Calculated properties

Zr2NbH6 (Immm)
functional: DFT-r2SCAN
first-stage gravimetric H₂ release capacity: 0.36 %

rhombohedral ZnAl₄As₄Se (R3m, No. 160)
functional: a fit to the RPA's screening (on r2SCAN's bands)
range-separation parameter μ: 1.18 Å⁻¹

monoclinic RuAsTe (P2₁/c, No. 14)
functional: QSGW
calculated band-gap energy: 1.34 eV

tetragonal MgHfN₂ (I4₁/amd, No. 141)
functional: DFT-HSE06
calculated smallest direct gap: 1.78 eV
calculated SOC-corrected band gap: 1.72 eV

monoclinic Fe₃Pd₈ (C2/m, No. 12), (112) slab
functional: DFT-r2SCAN
surface energy γ: 1.75 J/m²

tetragonal In₂TeS₂ (I4₁md, No. 109)
functional: AMSET (on r2SCAN's bands)
electron mobility (μ_e) of the cell's absorber: 98.8 cm²/(V s)
μ_p in the cell: 4.3 cm²/(V s)

Fe3Ni2 (P4/mmm), (105) surface
functional: DFT-r2SCAN
work function Φ: 4.88 eV

kesterite Ag2ZnGeS4 (I-4)
functional: DFT-HSE06
calculated band-gap energy: 2.16 eV
measured: Ag2ZnGeS4 (phase not stated): band gap = 2.5 eV (powder)